Task: estimate the r²SCAN result for substitutional aluminum paired with substitutional nitrogen in C (Fd-3m) (in its lowest form at each charge).
Answer: trace of the relaxation volume tensor for q = +1, E_F at the VBM 9.6 Å^3, V_rel (q = +1, E_F = CBM) 10.4 Å^3, (dE_f/dε_∥)_min over orientations, (001) biaxial strain, tension positive, q = +1, E_F = E_VBM -520 meV/%, largest (most positive) strain derivative of the formation energy among defect orientations, (001) biaxial tension, charge state +1, Fermi level at the valence band maximum -462 meV/%, minimum ∂E_form/∂ε over orientations, uniaxial tension along [110] with lateral relaxation, charge state +1, Fermi level at E_v -277 meV/% and maximum strain derivative of the defect formation energy over orientations, uniaxial tension along [110], charge state +1, Fermi level at the VBM -211 meV/%

Q: What does HSE06 give for interstitial Co in hexagonal La2O3 (P-3m1) (in the lowest form on its migration path) (remark: not checked against measurements)?
A: The trace of the relaxation volume tensor for q = +1, E_F at the VBM is 6.5 Å^3 and the V_rel (q = +1, E_F = CBM) is 7.4 Å^3.

Task: estimate the r²SCAN result for a magnesium substitutional on scandium paired with a nitrogen substitutional on oxygen in cubic Sc2O3 (in its lowest form at each charge) (remark: not checked against measurements).
Answer: trace of the relaxation volume tensor for q = +3, E_F at the VBM 7.9 Å^3 and V_rel (q = +3, E_F = CBM) 11.9 Å^3

Task: estimate the HSE06 result for an yttrium substitutional on zirconium paired with an oxygen monovacancy in zircon-type ZrSiO4 (in its lowest form at each charge) (remark: not checked against measurements).
Answer: trace of the relaxation volume tensor for q = -1, E_F at the VBM 4.4 Å^3, V_rel (q = -1, E_F = CBM) 0.0 Å^3, linear strain dependence of the formation energy under in-plane biaxial tension on (001), defect charge -1, Fermi level pinned at the valence band edge -82 meV/%, minimum ∂E_form/∂ε over orientations, uniaxial tension along [100] with lateral relaxation, charge state -1, Fermi level at E_v -52 meV/% and maximum strain derivative of the defect formation energy over orientations, uniaxial tension along [100], charge state -1, Fermi level at the VBM -26 meV/%

Task: estimate the r²SCAN result for substitutional selenium paired with an oxygen interstitial defect in Si (in its lowest form at each charge).
Answer: trace of the relaxation volume tensor for q = +2, E_F at the VBM 17.1 Å^3, V_rel (q = +2, E_F = CBM) 11.5 Å^3, (dE_f/dε_∥)_min over orientations, (001) biaxial strain, tension positive, q = +2, E_F = E_VBM -134 meV/%, largest (most positive) strain derivative of the formation energy among defect orientations, (001) biaxial tension, charge state +2, Fermi level at the valence band maximum -126 meV/%, minimum ∂E_form/∂ε over orientations, uniaxial tension along [110] with lateral relaxation, charge state +2, Fermi level at E_v -116 meV/% and maximum strain derivative of the defect formation energy over orientations, uniaxial tension along [110], charge state +2, Fermi level at the VBM -10 meV/%

Q: What does r²SCAN give for a beryllium substitutional on gallium paired with a zirconium substitutional on gallium in beta-Ga2O3 (C2/m) (in its lowest form at each charge) (remark: not checked against measurements)?
A: The relaxation volume in charge state 0 is -0.7 Å^3, the formation energy sensitivity to equibiaxial tensile strain in the (001) plane for the defect with charge 0, ∂E_form/∂ε is -12 meV/% and the slope of defect formation energy vs. axial tensile strain, uniaxial stress in the [100] direction, q = 0 is -5 meV/%.

Q: What does HSE06 give for a sulfur substitutional on oxygen paired with a fluorine interstitial defect in monoclinic HfO2 (P21/c) (in its lowest form at each charge) (remark: not checked against measurements)?
A: The trace of the relaxation volume tensor for q = +1, E_F at the VBM is 14.2 Å^3, the V_rel (q = +1, E_F = CBM) is 14.3 Å^3, the linear strain dependence of the formation energy under in-plane biaxial tension on (001), defect charge +1, Fermi level pinned at the valence band edge is -105 meV/% and the formation energy strain slope, uniaxial tension ∥ [100], q = +1, E_F − E_VBM = 0 is -68 meV/%.

Task: estimate the r²SCAN result for Zr on Al's site next to Zr on Al's site in alpha-Al2O3 (R-3c) (in its lowest form at each charge) (remark: not checked against measurements).
Answer: trace of the relaxation volume tensor for q = -1, E_F at the VBM 26.8 Å^3 and V_rel (q = -1, E_F = CBM) 18.9 Å^3

Task: estimate the HSE06 result for a gallium substitutional on silicon paired with an oxygen substitutional on carbon in 4H-SiC (in its lowest form at each charge) (remark: not checked against measurements).
Answer: relaxation volume in charge state 0 5.0 Å^3, formation energy sensitivity to equibiaxial tensile strain in the (001) plane for the defect with charge 0, ∂E_form/∂ε -150 meV/%, minimum ∂E_form/∂ε over orientations, uniaxial tension along [100] with lateral relaxation, charge state 0 -102 meV/% and dE_f/dε for uniaxial stress ∥ [100] (ε > 0 in tension, q = 0, max. over orientations) -24 meV/%

Q: What does DD-r²SCAN give for a sulfur substitutional on nitrogen paired with a hydrogen interstitial defect in GaN (in its lowest form at each charge) (remark: the pair may not be bound; not checked against measurements)?
A: The trace of the relaxation volume tensor for q = +2, E_F at the VBM is 17.0 Å^3, the V_rel (q = +2, E_F = CBM) is 29.1 Å^3, the linear strain dependence of the formation energy under in-plane biaxial tension on (001), defect charge +2, Fermi level pinned at the valence band edge is -367 meV/%, the minimum ∂E_form/∂ε over orientations, uniaxial tension along [100] with lateral relaxation, charge state +2, Fermi level at E_v is -156 meV/% and the maximum strain derivative of the defect formation energy over orientations, uniaxial tension along [100], charge state +2, Fermi level at the VBM is -106 meV/%.

Task: estimate the r²SCAN result for Zn on Ga's site next to interstitial Li in zinc-blende GaAs (F-43m) (in its lowest form at each charge).
Answer: relaxation volume in charge state 0 6.8 Å^3, minimum dE_f/dε over defect orientations for biaxial tensile strain in the (001) plane, charge state 0 -37 meV/%, (dE_f/dε_∥)_max over orientations, (001) biaxial strain, tension positive, q = 0 -34 meV/%, minimum ∂E_form/∂ε over orientations, uniaxial tension along [110] with lateral relaxation, charge state 0 -20 meV/% and dE_f/dε for uniaxial stress ∥ [110] (ε > 0 in tension, q = 0, max. over orientations) -17 meV/%

Q: What does DD-r²SCAN give for a chlorine substitutional on oxygen paired with an oxygen monovacancy in cuprite Cu2O (in its lowest form at each charge) (remark: not checked against measurements)?
A: The trace of the relaxation volume tensor for q = -1, E_F at the VBM is -12.7 Å^3, the V_rel (q = -1, E_F = CBM) is -16.1 Å^3, the (dE_f/dε_∥)_min over orientations, (001) biaxial strain, tension positive, q = -1, E_F = E_VBM is 10 meV/%, the largest (most positive) strain derivative of the formation energy among defect orientations, (001) biaxial tension, charge state -1, Fermi level at the valence band maximum is 55 meV/%, the minimum ∂E_form/∂ε over orientations, uniaxial tension along [110] with lateral relaxation, charge state -1, Fermi level at E_v is -46 meV/% and the maximum strain derivative of the defect formation energy over orientations, uniaxial tension along [110], charge state -1, Fermi level at the VBM is 78 meV/%.

Task: estimate the HSE06 result for Al on Zr's site next to La on Zr's site in monoclinic ZrO2 (P21/c) (in its lowest form at each charge) (remark: not checked against measurements).
Answer: trace of the relaxation volume tensor for q = -2, E_F at the VBM 8.0 Å^3, V_rel (q = -2, E_F = CBM) 9.2 Å^3, linear strain dependence of the formation energy under in-plane biaxial tension on (001), defect charge -2, Fermi level pinned at the valence band edge -127 meV/% and formation energy strain slope, uniaxial tension ∥ [100], q = -2, E_F − E_VBM = 0 -120 meV/%

Q: What does r²SCAN give for a silver substitutional on zinc paired with a sulfur monovacancy in zinc blende ZnS (F-43m) (in its lowest form at each charge) (remark: not checked against measurements)?
A: The trace of the relaxation volume tensor for q = -1, E_F at the VBM is -24.1 Å^3, the V_rel (q = -1, E_F = CBM) is -33.4 Å^3, the linear strain dependence of the formation energy under in-plane biaxial tension on (001), defect charge -1, Fermi level pinned at the valence band edge is 95 meV/%, the minimum ∂E_form/∂ε over orientations, uniaxial tension along [110] with lateral relaxation, charge state -1, Fermi level at E_v is 40 meV/% and the maximum strain derivative of the defect formation energy over orientations, uniaxial tension along [110], charge state -1, Fermi level at the VBM is 57 meV/%.

Q: What does r²SCAN give for N on O's site next to Nb on Sn's site in rutile SnO2 (P42/mnm) (in its lowest form at each charge) (remark: not checked against measurements)?
A: The relaxation volume in charge state 0 is 0.3 Å^3, the formation energy sensitivity to equibiaxial tensile strain in the (001) plane for the defect with charge 0, ∂E_form/∂ε is -19 meV/% and the slope of defect formation energy vs. axial tensile strain, uniaxial stress in the [100] direction, q = 0 is -4 meV/%.

Task: estimate the DD-r²SCAN result for Ge on Si's site next to S on O's site in α-quartz SiO2 (P3221) (in its lowest form at each charge) (remark: not checked against measurements).
Answer: relaxation volume in charge state 0 25.1 Å^3, formation energy sensitivity to equibiaxial tensile strain in the (001) plane for the defect with charge 0, ∂E_form/∂ε -106 meV/%, minimum ∂E_form/∂ε over orientations, uniaxial tension along [100] with lateral relaxation, charge state 0 -74 meV/% and dE_f/dε for uniaxial stress ∥ [100] (ε > 0 in tension, q = 0, max. over orientations) -28 meV/%

Q: What does PBEsol give for a silver interstitial defect in BN (F-43m) (in the lowest form on its migration path) (remark: not checked against measurements)?
A: The relaxation volume in charge state 0 is 23.8 Å^3.

Task: estimate the r²SCAN result for an antimony interstitial defect in GaP (in the lowest form on its migration path) (remark: a rival form or path lies close; not checked against measurements).
Answer: trace of the relaxation volume tensor for q = -1, E_F at the VBM 37.7 Å^3 and V_rel (q = -1, E_F = CBM) 40.7 Å^3

Q: What does DD-r²SCAN give for an yttrium substitutional on hafnium paired with an yttrium substitutional on hafnium in hafnon (HfSiO4) (in its lowest form at each charge) (remark: not checked against measurements)?
A: The trace of the relaxation volume tensor for q = -1, E_F at the VBM is 18.5 Å^3 and the V_rel (q = -1, E_F = CBM) is 14.6 Å^3.

Task: estimate the r²SCAN result for C migration by the interstitial mechanism in Mo3Al (Pm-3n) (at the highest saddle for diffusion in three dimensions, C next to 3 Mo and 2 Al) (remark: rough, from a coarse k-mesh).
Answer: relaxation volume 9.4 Å^3

Q: What does DD-r²SCAN give for a tin substitutional on indium paired with a zinc substitutional on indium in c-In2O3 (in its lowest form at each charge) (remark: not checked against measurements)?
A: The relaxation volume in charge state 0 is -6.0 Å^3, the minimum dE_f/dε over defect orientations for biaxial tensile strain in the (001) plane, charge state 0 is 67 meV/%, the (dE_f/dε_∥)_max over orientations, (001) biaxial strain, tension positive, q = 0 is 72 meV/%, the minimum ∂E_form/∂ε over orientations, uniaxial tension along [110] with lateral relaxation, charge state 0 is 8 meV/% and the dE_f/dε for uniaxial stress ∥ [110] (ε > 0 in tension, q = 0, max. over orientations) is 42 meV/%.

Q: What does r²SCAN give for the bound O–vacancy pair, with the vacancy on the B site, in HfB2 (P6/mmm) (O next to 1 B) (remark: rough, from a coarse k-mesh)?
A: The relaxation volume is 5.3 Å^3.

Task: estimate the HSEsol result for Li on Mg's site next to Na on Mg's site in MgO (Fm-3m) (in its lowest form at each charge) (remark: not checked against measurements).
Answer: trace of the relaxation volume tensor for q = -1, E_F at the VBM 5.7 Å^3 and V_rel (q = -1, E_F = CBM) -4.4 Å^3

Q: What does r²SCAN give for a nitrogen interstitial defect paired with an aluminum monovacancy in Al6Re (Cmcm) (vacancy on the 8f Al site, in a hole beside the vacant site) (remark: only metastable, as the same atoms are lower as a pair)?
A: The relaxation volume in a 224-site supercell is 5.6 Å^3, the separation between the defect atom and its nearest Al neighbour is 1.81 Å and the distance from the N defect atom to the center of the vacant site is 2.29 Å.

Q: What does PBEsol give for a silver interstitial defect in rhombohedral perovskite LaAlO3 (in the lowest form on its migration path) (remark: rough, as the host's stress is far from linear; depends on the cell's size; not checked against measurements)?
A: The trace of the relaxation volume tensor for q = +2, E_F at the VBM is 23.6 Å^3 and the V_rel (q = +2, E_F = CBM) is 21.2 Å^3.

Task: estimate the r²SCAN result for a hydrogen interstitial defect in Ti3SiC2 (P63/mmc) (most stable site, H next to 2 Ti and 3 Si) (remark: rough, from a coarse k-mesh).
Answer: relaxation volume 1.4 Å^3

Task: estimate the r²SCAN result for interstitial N in TiB2 (P6/mmm) (most stable site, N next to 2 B, host B displaced off the lattice sites) (remark: rough, from a coarse k-mesh).
Answer: relaxation volume 11.8 Å^3

Q: What does r²SCAN give for N on O's site next to P on Ge's site in alpha-quartz GeO2 (P3121) (in its lowest form at each charge) (remark: not checked against measurements)?
A: The relaxation volume in charge state 0 is -7.3 Å^3, the formation energy sensitivity to equibiaxial tensile strain in the (001) plane for the defect with charge 0, ∂E_form/∂ε is 16 meV/%, the minimum ∂E_form/∂ε over orientations, uniaxial tension along [100] with lateral relaxation, charge state 0 is -6 meV/% and the dE_f/dε for uniaxial stress ∥ [100] (ε > 0 in tension, q = 0, max. over orientations) is 18 meV/%.

Q: What does r²SCAN give for the bound I–vacancy pair, with the vacancy on the O site, in IrO2 (P42/mnm) (I next to 4 Ir and 6 O) (remark: rough, from a coarse k-mesh)?
A: The relaxation volume is 19.2 Å^3.

Q: What does DD-r²SCAN give for an indium substitutional on zinc paired with a nitrogen substitutional on oxygen in ZnO (in its lowest form at each charge) (remark: not checked against measurements)?
A: The trace of the relaxation volume tensor for q = +1, E_F at the VBM is 9.8 Å^3, the V_rel (q = +1, E_F = CBM) is 12.3 Å^3, the linear strain dependence of the formation energy under in-plane biaxial tension on (001), defect charge +1, Fermi level pinned at the valence band edge is -166 meV/%, the minimum ∂E_form/∂ε over orientations, uniaxial tension along [100] with lateral relaxation, charge state +1, Fermi level at E_v is -50 meV/% and the maximum strain derivative of the defect formation energy over orientations, uniaxial tension along [100], charge state +1, Fermi level at the VBM is -43 meV/%.

Task: estimate the r²SCAN result for the bound S–vacancy pair, with the vacancy on the Zr site, in ZrN (Fm-3m) (S next to 1 N) (remark: rough, from a coarse k-mesh).
Answer: relaxation volume 6.4 Å^3

Task: estimate the r²SCAN result for a zinc divacancy in ZnTe (in its lowest form at each charge) (remark: not checked against measurements).
Answer: trace of the relaxation volume tensor for q = -2, E_F at the VBM -20.6 Å^3, V_rel (q = -2, E_F = CBM) -52.9 Å^3, (dE_f/dε_∥)_min over orientations, (001) biaxial strain, tension positive, q = -2, E_F = E_VBM 28 meV/%, largest (most positive) strain derivative of the formation energy among defect orientations, (001) biaxial tension, charge state -2, Fermi level at the valence band maximum 119 meV/%, minimum ∂E_form/∂ε over orientations, uniaxial tension along [110] with lateral relaxation, charge state -2, Fermi level at E_v 9 meV/% and maximum strain derivative of the defect formation energy over orientations, uniaxial tension along [110], charge state -2, Fermi level at the VBM 96 meV/%